[DFT-r2SCAN] amorphous InGaZnO4, O atom (bonded to 3 In and 1 Ga; 3.55 Å from the defect) at an O vacancy holding one H (charge +1; as H on metal; the missing O was bonded to 3 In and 1 Ga; nearest metals Ga at 1.9 Å, In at 2.2 Å, In at 2.4 Å, In at 2.6 Å and Ga at 3.6 Å) (remark: not checked against measurements; a learned potential made the glass; without the cell's charged background, about 0.2 eV higher per unit of positive charge; with the core hole its sign may differ): initial-state O 1s binding-energy shift (relative to its element's mean in the defect-free film) = 0.49 eV, initial-state O 1s binding-energy shift (relative to the same atom without the defect) = 0.12 eV
[DFT-HSE06] α-quartz silicon dioxide (P3221, #154), Sn–vacancy complex (Sn_{Si}–V_{O}), spin magnetic moments of 0 and 1 μB in charge states 0 and -1, respectively: mass-weighted displacement ΔQ between the charge states (0/-1) = 5.76 amu^½ Å, largest displacement of an atom between the charge states (0/-1) = 0.54 Å
[DD-r²SCAN + one-dimensional multiphonon theory with HSE06 coupling] wurtzite AlN (P63mc), Be on Al's site next to a vacancy of Al, net spin 1 μB at charge +1 and 0 μB at charge 0, in a metastable form at charge 0 (remark: the same atoms are lower as another defect; from an extrapolated curve; depends on where the coupling is taken; such values missed their lab check badly, and real capture can be far faster): direct multiphonon capture cross-section at 300 K (hole capture at charge 0) = 3.6e-20 cm²
[DFT-PBEsol] wurtzite-type ZnO with lithium substituted on 8.33% and boron on 8.33% of the cation sites, fully relaxed Zn40Li4B4O48 supercell, one special quasi-random structure (remark: not checked against measurements): lattice constant a = 3.197 Å, lattice constant c = 5.107 Å
[r²SCAN+rVV10] bare Ru(0001) surface, RuO4 adsorbed on a full inhibitor layer of benzenethiol (bound by PhSH → C6H5* + S* + ½ H2; 1.9 per nm²), simulation cell cross-section 1.57 nm² (remark: not checked against measurements; the inhibitors move aside, over an unknown barrier): molecular adsorption energy (negative if bound) = -2.98 eV
[RPBE//r²SCAN+rVV10] Si(110), H-capped at every top Si atom, with Cl in place of 0.8 H per nm², reaction H(surface) + 1/2 Cl2(g) → Cl(surface) + 1/2 H2(g), 1.25 nm^2 surface supercell (remark: r2SCAN+rVV10 missed its lab check on metals): mean reaction energy (from zero up to this coverage) = -1.46 eV
[r²SCAN+rVV10] one Na atom on a free-standing pristine WSe2 monolayer with the trigonal prismatic 1H structure, as adsorbed (remark: the spin state depends on the k-mesh): Hirshfeld moment of Na = 0.01 μB, net spin moment = 1 μB
[ωB97M-V without VV10//ωB97X-D3(BJ)] gaseous RuCpCl, name: chloro(cyclopentadienyl)ruthenium (remark: not checked against measurements): mean static electronic polarizability = 14.5 Å³
[transition-state theory on ωB97M-V//PBE0-D3(BJ)] gas-phase reaction GeCp2 + H2O → GeCp(OH) + CpH (remark: not checked against measurements; the barrier from the reactants' complex may be much higher): log10 of the rate per molecule in s⁻¹ under 100 Pa of the co-reactant (200 °C) = -4.0, log10 of the rate per molecule in s⁻¹ under 100 Pa of the co-reactant (300 °C) = -3.0, log10 of the rate per molecule in s⁻¹ under 100 Pa of the co-reactant (400 °C) = -2.2
[DFT-HSE06] B1 magnesia, C-on-O substitution (C_{O}) (remark: the host's gap may be too narrow): transition level above valence band (+4/+1) = 1.80 eV, transition level below conduction band (+4/+1) = 4.74 eV, transition level above valence band (+1/0) = 2.45 eV, transition level below conduction band (+1/0) = 4.09 eV, transition level above valence band (0/-1) = 3.73 eV, transition level below conduction band (0/-1) = 2.81 eV
[transition-state theory with Eckart tunneling on ωB97M-V//ωB97X-D3(BJ)] gas-phase reaction SiCl3(CH2CH2CH3) + Si(OSiH3)3 → SiCl2(CH2CH2CH3) + SiCl(OSiH3)3, second reactant: a molecular model of an E′ centre, which is a threefold Si with an unpaired electron; surface modeled: silica (remark: not checked against measurements): log10 of the reaction probability per collision (100 °C, high-pressure limit) = -15.0, log10 of the reaction probability per collision (200 °C, high-pressure limit) = -13.4, log10 of the reaction probability per collision (300 °C, high-pressure limit) = -12.3, log10 of the reaction probability per collision (400 °C, high-pressure limit) = -11.6
[LAK + Boltzmann transport with a constant mean free path] B2 RuAl (Pm-3m), r2SCAN structure (remark: the same calculation in r2SCAN missed its lab check): ordinary weak-field Hall coefficient at 295 K (negative if electron-like) = 1.42 ×10⁻¹⁰ m³/C
[r²SCAN+rVV10] hydroxylated (-111) surface of monoclinic HfO2 with 2.3 terminal and 2.3 bridging OH groups per nm², N atom (bonded to 2 C and Zr, and to Hf of the surface; one of 2 alike) of intact adsorbed Zr(NMe2)4, θ = 0.76 nm⁻² (remark: at best metastable, as a reacted form is lower): bond length N-C = 1.48 Å, bond length N-Zr = 2.35 Å, bond length N-Hf (to the surface) = 2.39 Å, height above the adsorbate-free surface's top heavy atom = 0.9 Å
[r²SCAN-D4//ωB97X-D3(BJ)] gas-phase dissociation ZnEt2(NMe3) → ZnEt2 + NMe3 (remark: not checked against measurements): bond dissociation energy at 0 K = 0.45 eV
[r²SCAN+rVV10//rev-vdW-DF2] Mo(OH)(ads) on β-Mo2N(001) (Mo/N-term.) (remark: the same calculation in rev-vdW-DF2 missed its lab check): formation energy (against Mo(s), H2O(g) and H2(g)) = 0.34 eV
[HSE06 on r²SCAN geometries] InGaZnO4 (R3m) with Zr on 25% of the In sites (3.1×10²¹ cm⁻³), crystal with Ga and Zn in separate layers, periodic array of neutral dopants, at the undoped r2SCAN lattice, no spin-orbit coupling (remark: not checked against measurements): number of free electrons per dopant = 1, calculated band gap of the undoped host = 2.996 eV
[r²SCAN+rVV10] a free-standing (100) film of 8 cation layers cut from monoclinic (P21/c) ZrO2, bare (remark: not checked against measurements): spacing between cation layers 1 and 2 (counted from the surface, mean of both faces) = 2.216 Å, spacing between cation layers 2 and 3 (counted from the surface, mean of both faces) = 2.807 Å, spacing between cation layers 3 and 4 (counted from the surface, mean of both faces) = 2.261 Å, spacing between cation layers 4 and 5 (counted from the surface, mean of both faces) = 2.805 Å
[r²SCAN + T-matrix and Boltzmann transport] cubic indium(III) arsenide (F-43m, #216), Sn-on-In substitution (Sn_{In}), [defect] = 1×10²⁰ cm⁻³, q = +1, ignoring scattering from mobile carriers (remark: this method missed its lab check on dopants that give free carriers; the defect's scattering is probably a little low; the host's gap nearly or wholly closes in this functional): lattice thermal conductivity at 300 K (free paths limited by boundaries to 20 nm) = 3.17 W/(m K), lattice thermal conductivity at 300 K (free paths limited by boundaries to 100 nm) = 7.08 W/(m K), lattice thermal conductivity at 300 K (free paths limited by boundaries to 1000 nm) = 14.8 W/(m K)
[scalar-relativistic r²SCAN] isolated F⁰–Al⁰ atom pair, lowest-energy state found, with respect to the isolated atoms (remark: not checked against measurements): interaction energy (0.1 Å apart) = 8851.7 eV, interaction energy (0.125 Å apart) = 6215.5 eV, interaction energy (0.15 Å apart) = 4596.7 eV, interaction energy (0.2 Å apart) = 2774.9 eV, interaction energy (0.25 Å apart) = 1788.9 eV, interaction energy (0.3 Å apart) = 1190.8 eV
[r²SCAN+rVV10] parallel bilayer of HfS2 with its upper layer shifted 7/12 of the cell's long diagonal from AbC CaB stacking, sites lettered from the bottom, anions in capitals, AbC AbC is at 1/3 (remark: not checked against measurements): energy relative to AbC AbC stacking = 23.36 meV per unit cell, interlayer spacing between the facing atomic planes = 3.180 Å
[optB88-vdW//PBE0-D3(BJ)] gas-phase reaction SiF3N(CH3)2 → SiF3NCH3 + CH3: reaction enthalpy at 298 K = 355.1 kJ/mol
[transition-state theory on optB88-vdW//r²SCAN+rVV10] bare Mo(110) surface, reaction [C2H5O]* + Ru(tmm)(CO)3 → [C2H5O]Ru(tmm)(CO)2* + CO (Ru(tmm)(CO)3 = tricarbonyl(trimethylenemethane)ruthenium) at a full inhibitor layer of ethanol (bound by EtOH → C2H5O* + ½ H2; 5.9 per nm²), lateral cell area 1.54 nm², under 10 Pa of gas (remark: not checked against measurements; from a constrained structure, not a true saddle; with estimated vibrations): log10 of the rate constant of the reaction from the adsorbed state in s⁻¹ (250 °C) = -20.1
[DFT-HSE06] zinc-blende gallium(III) phosphide (F-43m, #216), O-on-P substitution (O_{P}), charge 0, spin 1/2, about C3v symmetry, nucleus: P with 4 Ga at 2.36 Å, 5.95 Å from the atom with the most spin, mean of 3 alike (remark: the isotropic part lacks core polarization): isotropic ³¹P hyperfine coupling a = 51.8 MHz, axial ³¹P hyperfine coupling b (A∥ = a + 2b) = 4.96 MHz
[ωB97M-V/SMD//B3LYP-D4] the intermediate in the aqueous cleavage of the Ge-O bond of Ge(OH)3-OGe(OH)3 (a cluster model of GeO2) by H3PO4, 3 further explicit waters, etchant at 1 mol/L, associative path; at this point: adduct: Ge-O Wiberg bond order (bond to the leaving group) = 0.69, intrinsic atomic orbital charge on the central Ge = 1.74 e, intrinsic atomic orbital charge on the leaving O = -0.93 e